Calculated properties

| Compound | Case | Theory | Remark | Result |
|---|---|---|---|---|
| (101) face of alpha-cristobalite SiO₂ carrying 4.9 hydroxyls per square nanometre as single silanols | N atom (in C10H18HfNO; bonded to 2 C and Hf) of the adsorbed product of the step O-Hf(C5H5)(NMe2)2* + iPrOH → O-Hf(C5H5)(NMe2)(OiPr)* + HNMe2 (earlier: HfCp(NMe2)3 binds at O-H and loses NMe2 as HNMe2), adsorbed at a surface density of 0.61 × 10¹⁴ per cm² | PBEsol ΔSCF on r²SCAN+rVV10 geometries | its lab check passed, but had no case like this; the product may have lower forms | N 1s binding energy (referenced to the vacuum level of the adsorbate-free surface, calibrated to one measured line) 403.34 eV |
| bare NiAl(110) | N atom (bonded to 3 C and Al) of intact adsorbed AlH3(NMe3), coverage 1.08 per nm² | r²SCAN ΔSCF on r²SCAN+rVV10 geometries | its lab check passed, but had no case like this; the hole is probably overscreened in this small cell | N 1s BE (vs. EF, one-point calibration to experiment) 401.49 eV |
| a-HfO₂ and a-SiO₂ between two TiN(001) electrodes (+1.7 O/nm²) | N atom (bonded to 1 Ti at 1.91 Å and 2 Hf at 1.96 to 2.07 Å; 0.1 Å from the defect's centre; 2.0 Å into the amorphous HfO2 from the electrode's outer plane) at an O vacancy (2.1 Å into the amorphous HfO2 from the electrode's outer plane) in a stack | LAK ΔSCF on r²SCAN geometries | atoms' shifts narrowly missed their lab check; one small model of the interface; includes a wider rearrangement of the stack; atoms move off their sites | N 1s BE (vs. EF, calibrated to one measured line) 395.69 eV; N 1s core-level shift relative to the mean binding energy inside the defect-free electrode -1.42 eV |
| (010)-oriented monoclinic HfO₂ between two (001)-oriented TiN electrodes with O added at an areal density of 3.7 nm⁻² | N atom (bonded to 6 Ti at 2.08 to 2.17 Å; 3.0 Å from the defect's centre; 2.1 Å into the electrode from the electrode's outer plane) at an N vacancy (4.2 Å into the electrode from the electrode's outer plane) in a stack | PBEsol ΔSCF on r²SCAN geometries | atoms' shifts narrowly missed their lab check; one small model of the interface | N 1s BE (vs. EF, calibrated to one measured line) 397.43 eV; N 1s core-level shift relative to the mean binding energy inside the defect-free electrode 0.05 eV; N 1s core-level shift in the initial-state approximation, relative to the average for atoms inside the electrode in the absence of the defect 0.01 eV; final-state (FS) part of the nitrogen 1s photoemission shift from the average line inside the electrode before the defect is introduced 0.04 eV |